First-principles data

With r2SCAN+U, we obtain for AgPb2IO6 (Pa-3) a volume of 15.1 Å³/atom.
Calculations on Ti3Ni20P6 (Fm-3m, #225) with r2SCAN, harmonic yield a lowest optical phonon at Γ (negative if imaginary) by r2SCAN of 19 cm⁻¹, a highest phonon at Γ without the LO shift by r2SCAN of 467 cm⁻¹, a lowest phonon among the waves that double the cell (negative if imaginary) by r2SCAN of 25 cm⁻¹, a most imaginary phonon (negative, or 0 if there is none) by r2SCAN of 0 cm⁻¹, a top of the phonon spectrum by r2SCAN of 469 cm⁻¹ and a mean phonon frequency by r2SCAN of 224 cm⁻¹.
Calculations on RhPdAl2 (Fm-3m, #225) with r²SCAN yield a ratio of the second-greatest to the greatest of the three principal plasma energies of 1, a share of sunlight that a flat surface absorbs of 36 %, a transmittance of daylight through a film 10 nm thick of 52 %, a plasmonic quality −ε1/ε2 at 633 nm of 0.65, a reflectance at 633 nm of 54 % and a contrast of the reflectance between polarisations at 633 nm of 0 points.
With r2SCAN+U, we obtain for TiTaO4 (Pc, #7) a bulk modulus of 214 GPa.
Calculations on SbAs (P213, #198) (carriers: electrons) with a thermal average over PBEsol's bands (fitted to HSE06's, with spin-orbit coupling) yield an electrons' conductivity mass on HSE06's bands of 0.252 mₑ.
With r²SCAN, we obtain for W3MoAl4B4 (Pmm2, #25) a bulk modulus of 240 GPa.
With r2SCAN+rVV10, from the optical spectrum, we obtain for PtTe3 (R-3m, #166) a plasma energy of the free electrons of 7.88 eV.
Calculations on the (110) surface of TaRu3C (Pm-3m, #221) with r2SCAN+rVV10 yield a surface energy of 2.52 J/m2.
Calculations on Hf4Ta3Mo4Os (P4/mmm, #123) with r²SCAN yield a formation energy of -0.15 eV/atom.
Calculations on La2BiO2 (Ibam, #72) (temperature: 300, bands: hse06, doping: 20) with Boltzmann transport at a constant relaxation time (r2SCAN's bands fitted to HSE06's, with spin-orbit coupling) yield a Seebeck coefficient with 10²⁰ holes per cm³ at 300 K from the bands alone of 166 μV/K, a conductivity mass with 10²⁰ holes per cm³ at 300 K of 0.21 mₑ, a complexity factor with 10²⁰ holes per cm³ at 300 K of 19.2, a peak power factor with holes at 300 K for 10 fs of 36.7 μW/(cm K²), a peak power factor with holes at 300 K for 10 fs along the best axis of 62.2 μW/(cm K²) and a ratio of the best axis's peak power factor with holes at 300 K to the worst axis's at that doping of 655.7.
With r²SCAN, we obtain for LiMn10As4Te4 (P-42m, #111) a shear modulus of 14 GPa and a Young's modulus of 35 GPa.
Calculations on MnFeCoAl2B2 (P2/m, #10) with r²SCAN yield a net magnetic moment of 0.00 μB/atom.
With r2SCAN+rVV10, from the Fermi surface, we obtain for ZnGaAl2 (R3m, #160) a mean plasma frequency of 10.91 eV.
Calculations on HgBe3Te4 (I-42m, #121) with HSEsol yield a formation energy of -0.41 eV/atom.
Calculations on ScMoC2 (P63/mmc, #194) (spin-orbit: if heavy) with r²SCAN yield a resistivity at 300 K of a square wire 8 nm wide in r2SCAN, with any correction for spin-orbit coupling of 99.9 μΩ cm.
In the lab, ZnO (hexagonal, P63mc) shows a linear thermal expansion coefficient of 4 10⁻⁶/K (single crystal, whisker). With r²SCAN, we obtain for ZnO (F-43m, #216) a mean linear thermal expansion at 300 K in the full quasi-harmonic approximation by r2SCAN of 3.8 10⁻⁶/K and a share of the positive part of the expansion at 300 K that modes with a negative Grüneisen parameter cancel, by r2SCAN of 35 %.